Simulation summary

| formula | system | method | remark | mean initial-state chemical shift in O 1s binding energy with respect to the same sites in the defect-free host [eV] |
|---|---|---|---|---|
| a-InGaO (In:Ga = 1:1) | 11 O atoms (those within 4 Å of the defect) at an O vacancy (charge 0; the missing O was bonded to 1 In and 2 Ga; nearest metals In at 1.3 Å, Ga at 1.6 Å, In at 3.5 Å, Ga at 3.5 Å and Ga at 3.5 Å) | r2SCAN meta-GGA | not checked against measurements; a learned potential made the glass; includes a lasting rearrangement of the glass | -0.10 |
| amorphous form of InGaZnO4 | 22 O atoms (those within 4 Å of the defect) at an O vacancy with one H 4.0 Å away (charge -1; as H on metal; the missing O was bonded to 1 In, 1 Ga and 1 Zn; the metals nearest to the vacant site are Ga at 1.4 Å, In at 1.7 Å, Zn at 2.2 Å, Zn at 3.3 Å and In at 3.5 Å) | r2SCAN meta-GGA | not checked against measurements; a learned potential made the glass; metals trap two of the electrons, and in HSE06 such forms are almost never as stable as charge +1; without the cell's charged background, about 0.2 eV higher per unit of positive charge | -0.02 |
| amorphous oxide with a metal composition of In:Ga:Zn = 1:4:1 | 12 O atoms (those within 4 Å of the defect) at an O vacancy (charge +2; the missing O was bonded to 1 In and 2 Ga; nearest metals In at 1.8 Å, Ga at 2.2 Å, Ga at 2.5 Å, In at 3.2 Å and Ga at 3.5 Å) | r2SCAN meta-GGA | not checked against measurements; a learned potential made the glass; includes a lasting rearrangement of the glass; without the cell's charged background, about 0.2 eV higher per unit of positive charge | 0.20 |
| amorphous oxide with a metal composition of In:Ga:Zn = 4:1:1 | 12 O atoms (those within 4 Å of the defect) at an O vacancy holding one H (charge -1; as H on metal; the missing O was bonded to 3 In; nearest metals In at 1.4 Å, In at 2.2 Å, In at 2.6 Å, In at 3.6 Å and Ga at 3.8 Å) | r2SCAN meta-GGA | not checked against measurements; a learned potential made the glass; metals trap two of the electrons, and in HSE06 such forms are almost never as stable as charge +1; includes a lasting rearrangement of the glass; without the cell's charged background, about 0.2 eV higher per unit of positive charge | -0.07 |